the monoclinic (P21/c) phase of HfO₂ doped with Si at 6.25% of cation sites in a planar arrangement filling adjacent cation layers in sequence, perpendicular to the polar phase's c axis (stress-free, Hf30Si2O64 cell) was studied in PBEsol (remark: not checked against measurements), where its shortest lattice parameter of the pseudocubic cell equals 5.069 Å, its intermediate-length cell edge in the pseudocubic setting equals 5.115 Å and its longest edge of the pseudocubic cell equals 5.296 Å.

the surface reaction CCH₂OH_ads → CCHOH_ads + H_ads on single-crystal Ru(0001) was studied in RPBE//rev-vdW-DF2, where its energy barrier for the surface reaction from the adsorbed initial state equals 0.12 eV.

Within r2SCAN+rVV10//rev-vdW-DF2, adsorbed atomic Cl on Si-terminated Mo₅Si₃(110) (remark: the same calculation in rev-vdW-DF2 missed its lab check on binding energies) is found to have a free energy of adsorption with harmonic vibrational contributions at 200 °C and 10 Pa of -2.93 eV, a free energy of adsorption with harmonic vibrational contributions at 300 °C and 10 Pa of -2.72 eV and a free energy of adsorption with harmonic vibrational contributions at 400 °C and 10 Pa of -2.52 eV.

the surface reaction NH₃_ads → NH₂_ads + H_ads on single-crystal Rh(211) was studied in rev-vdW-DF2, where its N–H distance in the transition state, breaking bond equals 1.43 Å, its magnitude of the imaginary frequency at the transition state in the rigid-slab approximation equals 1101 1/cm, its total net Bader charge of the adsorbed species in the TS geometry equals -0.04 e and its zero-point energy correction to the forward activation energy equals -0.16 eV.

Within rev-vdW-DF2, O in place of one Si atom in the top plane of the Co/Si-terminated CoSi(100) surface (O relaxes off the site) is found to have an O z-coordinate relative to the top atoms of the clean slab (positive towards vacuum) of 0.59 Å, an off-site relaxation distance of oxygen of 1.26 Å, a nearest O–Co separation of 1.77 Å, a Bader net atomic charge Q(O) of -0.80 e and a maximum atomic displacement d_max in the host of 0.15 Å.

Within DD-r2SCAN, silver at an interstitial site (Agᵢ) in GaN (in its lowest form at each charge) (remark: not checked against measurements) is found to have a double donor level (1+/2+) above Ev of 0.50 eV, a shift per unit pressure of the (+2/+1) defect level measured from the valence band edge, ET − EV of -6 meV/GPa and a d[EC − ε(+2/+1)]/dP of 44 meV/GPa.

MoCl5 adsorbed on a full inhibitor layer of 1,2,4-triazole (bound by triazole + OH* → C2H2N3* + H2O; 2.7 per nm²), less one molecule per cell, on amorphous Al₂O₃ surface with an OH density of 7.2 nm⁻² (1.11 nm² cell) was studied in rev-vdW-DF2//r2SCAN+rVV10 (remark: not checked against measurements; includes a rearrangement of the surface; one patch of a glass that a learned potential made; the slab has a lower form), where its molecular adsorption energy (negative if bound) equals -1.58 eV.

zinc blende ZnO co-doped with 4.17% Li and 4.17% In on the cation sites (stress-free, one quasi-random Zn44Li2In2O48 cell) was studied in HSE06 on r2SCAN+rVV10 geometries (remark: not checked against measurements), where its ΔEv relative to wurtzite (anion alignment) equals 0.12 eV and its LUMO level relative to the wurtzite phase's LUMO, aligned at the anions equals -0.18 eV.